First-principles data

Nb₃TeBr₇ in P3m1 was studied in an independent-particle absorption spectrum (r2SCAN+rVV10, shifted to G0W0's gap) (remark: on G0W0's gap), where its absorption coefficient at 1064 nm equals 0.00 per μm, its birefringence at 1064 nm equals 0.325 and its refractive index at 1064 nm equals 2.83.
Within an independent-particle absorption spectrum (r2SCAN+rVV10, shifted to G0W0's gap), NbTeI in R3m (gap: G0W0, wavelength: 1064, thickness: 500) (remark: on G0W0's gap) is found to have an absorption coefficient at 1064 nm of 0.14 per μm, a limiting solar efficiency of a film 500 nm thick of 22.8 %, a refractive index at 1064 nm of 3.50 and a birefringence at 1064 nm of 0.290.